Compound & Case & Method & Remark & Result \\
\hline
CpH(ads) → Cp(ads) + H(ads) on Ru(10-11) & - & rev-vdW-DF2 & this method missed its lab check & activation energy (E$_a$) relative to the adsorbed reactant state 0.31 eV; E$_{TS}$ relative to the gas-phase reactant -2.44 eV \\
m-HfO$_2$ & Au$_{\mathrm{Hf}}$, charge 0, spin 1/2, about C1 symmetry, nucleus: Hf with 7 O at 2.04 to 2.26 Å, 2.1 Å from the atom with the most spin & r2SCAN on HSE06 geometries & this charge is never the stable one; the isotropic part lacks core polarization & A$_{iso}$(¹⁷⁷Hf) -20.0 MHz; axial hyperfine constant b of hafnium-177 with A∥ = a + 2b -0.81 MHz \\
a-In–Ga–Zn–O with cation ratio In:Ga:Zn = 2:1:1 & Ga atom (with a share of the trapped electrons; neighbours O at 1.82, 1.83 and 1.91 Å; nearest metal Ga at 2.48 Å; 3.33 Å from the defect) at an O vacancy holding one H (charge -1; as H on metal; the missing O was bonded to 1 In, 1 Ga and 1 Zn; nearest metals Zn at 1.9 Å, In at 2.2 Å, Ga at 2.4 Å, Ga at 3.0 Å and Ga at 3.4 Å) & r²SCAN & a learned potential made the glass; metals trap two of the electrons, and in HSE06 such forms are almost never as stable as charge +1; includes a lasting rearrangement of the glass & increase in s-electron count within the atomic sphere relative to the same atom without the defect 0.07 \\
amorphous oxide of In and Ga in the atomic ratio 1:2 & O vacancy (charge +1; the missing O was bonded to 1 In and 2 Ga; nearest metals Ga at 1.8 Å, Ga at 2.0 Å, In at 2.3 Å, In at 3.3 Å and Ga at 3.5 Å) & HSE & not checked against measurements; a learned potential made the glass; it may ionize in a larger cell & ΔE vs. the mean of the q+1 and q−1 charge states (state q never stable if ΔE > 0) 1.13 eV \\